Simulation summary

tetragonal BaPt2InGa in P4/nmm / r2SCAN / average Bader volume of Ba 24.5 Å3 / average Bader volume of Pt 26.4 Å3 / average Bader volume of In 20.5 Å3 / average Bader volume of Ga 14.7 Å3
hexagonal Au2In3 in P6_3/mmc / r2SCAN / average Bader volume of Au 25.7 Å3 / average Bader volume of In 21.5 Å3
cubic quadruple perovskite PbMn7O12 / r2SCAN+U / average Bader volume of Pb 16.8 Å3 / average Bader volume of Mn 8.0 Å3 / average Bader volume of O 11.2 Å3
orthorhombic Ba2MnSe3 in Pnma / r2SCAN+rVV10 / average Bader volume of Ba 27.5 Å3 / average Bader volume of Mn 14.8 Å3 / average Bader volume of Se 36.8 Å3
La2Cu4InGe3 in P-4m2 / r2SCAN / average Bader volume of La 21.9 Å3 / average Bader volume of Cu 15.5 Å3 / average Bader volume of In 20.7 Å3 / average Bader volume of Ge 20.7 Å3
filled skutterudite BaIr4As12 / r2SCAN / average Bader volume of Ba 22.6 Å3 / average Bader volume of Ir 19.2 Å3 / average Bader volume of As 18.6 Å3
triclinic Sr3P4O13 in P-1 / r2SCAN / average Bader volume of Sr 17.1 Å3 / average Bader volume of P 2.8 Å3 / average Bader volume of O 16.0 Å3
tetragonal Sc2InGa2 in P4/mbm / r2SCAN / average Bader volume of Sc 12.6 Å3 / average Bader volume of In 26.7 Å3 / average Bader volume of Ga 23.7 Å3
NaBeAs in P63/mmc / r2SCAN / average Bader volume of Na 9.6 Å3 / average Bader volume of Be 3.3 Å3 / average Bader volume of As 43.2 Å3
monoclinic SrPb5Te6 in C2/m / r2SCAN+rVV10 / average Bader volume of Sr 20.5 Å3 / average Bader volume of Pb 27.8 Å3 / average Bader volume of Te 42.9 Å3
monoclinic Pd3Ag2Au4 in C2/m / r2SCAN / average Bader volume of Pd 15.7 Å3 / average Bader volume of Ag 15.0 Å3 / average Bader volume of Au 17.9 Å3
tetragonal Ba4Bi2N in I4/mmm / r2SCAN+rVV10 / average Bader volume of Ba 29.9 Å3 / average Bader volume of Bi 61.3 Å3 / average Bader volume of N 19.2 Å3
rhombohedral Nb3Mn8Ga in R3m / r2SCAN / average Bader volume of Nb 15.9 Å3 / average Bader volume of Mn 13.4 Å3 / average Bader volume of Ga 16.3 Å3
orthorhombic SrIn2Ga in Amm2 / r2SCAN / average Bader volume of Sr 20.6 Å3 / average Bader volume of In 29.7 Å3 / average Bader volume of Ga 26.5 Å3
tetragonal Sc2FeCo5B2 in P4/mbm / r2SCAN / average Bader volume of Sc 9.4 Å3 / average Bader volume of Fe 12.1 Å3 / average Bader volume of Co 12.5 Å3 / average Bader volume of B 8.5 Å3
rhombohedral Ti13Ir8Al9 in R3m / r2SCAN / average Bader volume of Ti 10.7 Å3 / average Bader volume of Ir 32.2 Å3 / average Bader volume of Al 7.6 Å3